Within SevenNet-0 (machine-learned potential), the sodium bismuth hafnium oxide NaBiHf2O6 (space group P4mm, tetragonal) is found to have an E_f of -2.68 eV per atom. Within DFT-PBEsol, Na2SnCSiO7 (space group P21/m) is found to have an E_f of -2.05 eV per atom. Within PET-OMAD-S (machine-learned potential), ordered In0.25Ga0.75Se (space group P3m1, trigonal) (remark: doubtful: it includes the strain energy of another functional's geometry) is found to have an E_f of -0.52 eV per atom. Rb2SbNbO6 (space group Fm-3m, cubic) was studied in rSCAN, where its E_f equals -2.17 eV per atom. Ta3CN2 (space group Amm2) was studied in AM05 (remark: doubtful: it includes the strain energy of another functional's geometry), where its E_f equals -0.94 eV per atom. ordered Ga0.75Al0.25P0.25Sb0.75 (space group P3m1, trigonal) was studied in DFT-r2SCAN (remark: doubtful: it includes the strain energy of another functional's geometry), where its E_f equals -0.24 eV per atom. Within WC, the tungsten ruthenium nitride WRuN2 (space group P6_3/mmc, hexagonal) (remark: doubtful: it includes the strain energy of another functional's geometry) is found to have an E_f of -0.02 eV per atom. ordered Ga0.6Al0.4P0.4Sb0.6 (space group Imm2, orthorhombic) was studied in DFT-PBEsol, where its E_f equals -0.21 eV per atom. Within PET-OMAD-S+D3(BJ) (machine-learned potential), ordered InSb0.25As0.5P0.25 (space group P-42m, tetragonal) is found to have an E_f of -0.08 eV per atom. Within DFT (LDA), AlBN2 (space group C2/m, monoclinic) is found to have an E_f of -1.13 eV per atom. LiCaSnNbO6 (space group F-43m, cubic) was studied in MACE-MPA-0 (machine-learned potential), where its E_f equals -2.36 eV per atom. ordered Sn1.5Ge0.5C (space group P3m1, trigonal) was studied in DFT-PBE, where its E_f equals 0.73 eV per atom. Within DFT (LDA), WMoTe4 (space group P-6m2) is found to have an E_f of -0.22 eV per atom. Within DFT-PBE, PdNi3Ge4 (space group Pm) is found to have an E_f of -0.33 eV per atom. Within DFT-PBE, cubic SrRuO3 (remark: doubtful: it includes the strain energy of another functional's geometry) is found to have an E_f of -1.74 eV per atom. the titanium vanadium nitride TiVN2 (space group Pmm2, orthorhombic) was studied in DFT-PBEsol, where its E_f equals -1.47 eV per atom. Within DFT-PBEsol, CuIr intermetallic (space group P-6m2, hexagonal) is found to have an E_f of 0.14 eV per atom. Within DFT-PBE, B2 AuZn is found to have an E_f of -0.22 eV per atom. Measurements on it find a formation enthalpy of -46.1 kJ/mol (298 K). Within DFT-PBEsol, ordered CGe2.5Si2.5 (space group P3m1, trigonal) (remark: doubtful: it includes the strain energy of another functional's geometry) is found to have an E_f of 0.34 eV per atom. the potassium vanadium niobium oxide K2VNbO6 (space group Fm-3m, cubic) was studied in rSCAN, where its E_f equals -2.51 eV per atom. ordered CuSn0.5Ge0.5O2 (space group P-3m1, trigonal) was studied in DFT-PBEsol (remark: doubtful: it includes the strain energy of another functional's geometry), where its E_f equals -0.83 eV per atom. Be3Cd4SeTe6 (space group Cm) was studied in DFT-PBEsol, where its E_f equals -0.36 eV per atom. the lithium vanadium rhenium oxide Li4VReO6 (space group C2/c, monoclinic) was studied in PBE+U, where its E_f equals -2.27 eV per atom. Within DFT-r2SCAN, AlSiGeTaO8 (space group I-4m2, tetragonal) is found to have an E_f of -2.71 eV per atom.